Computed values

ordered BaSn0.75Ge2.25 in Cm, #8, -1.6% uniaxial strain along [001] by HSE03 → theoretical band gap 0.00 eV
Ga4Al2N5P in Cm, #8 by DFT (r2SCAN) → median photon energy hν for optical transitions 7.093 eV
LiSb3O4Br2 in Amm2, #38, -1% biaxial strain in the (100) plane by DFT-PBEsol → hole effective mass mh* harmonically averaged over directions 0.737 m_0, strain-induced change in total energy 1.444 meV atom⁻¹, half-trace of the in-plane stress tensor (compression negative) -1.379 GPa
BaScP2O8 in P-3m1, #164 by MACE-MPA-0 (machine-learned potential) → Voigt–Reuss–Hill shear modulus 30.83 GPa, Young's modulus E in the Hill approximation 80.09 GPa, stiffness matrix element C11 127.0 GPa, stiffness matrix element C12 59.43 GPa, stiffness matrix element C13 38.79 GPa, stiffness matrix element C33 87.19 GPa
FeCuNi3 in Imm2, #44 by hybrid DFT (HSE06) → magnetic moment 1.08 μB per atom
Y2Ga4ScAlN8 in Amm2, #38 by TASK → absorption edge at α = 10 μm⁻¹ 4.170 eV, power reflection coefficient at 589 nm 16.42 %, RI at 589 nm 2.363, optical extinction coefficient at a wavelength of 589 nm 0.000, RI at 193 nm 2.622, optical extinction coefficient at a wavelength of 193 nm 1.504
Sr2CaGa2As4 in C2/m, #12, -2.4% biaxial strain in the (001) plane by DFT (r2SCAN) → strain-induced change in total energy 10.05 meV atom⁻¹, half-trace of the in-plane stress tensor (compression negative) -2.699 GPa
InFeIr2 in P4/mmm, #123, P4/mmm order with 33% unlike pairs by r2SCAN-L → near-Fermi-level density of states (DOS, window half-width ≈ 0.4 eV) 0.758 states/eV per atom, spin polarisation near the Fermi level 3.55 %, largest on-site spin moment 2.928 Bohr magnetons
Mn2Fe3Pt2Ni in Pmm2, at 3 GPa by DFT (r2SCAN) (remark: not the ground state) → magnetic moment 2.32 μB per atom
AgInSe2 in R-3m, #166 by PBEsol+D3(BJ) → near-Fermi-level density of states (DOS, window half-width ≈ 0.2 eV) 0.373 states/eV per atom, mean carrier speed at the Fermi energy 4.730 10⁵ m/s
BaIrAlO6 in P312, #149 by hybrid DFT (HSE06) (remark: doubtful) → theoretical band gap 0.92 eV
IrTl2BiO8 in Cmmm, #65 by MACE-MPA-0 (machine-learned potential) → mean atomic volume 14.4 Å³ per atom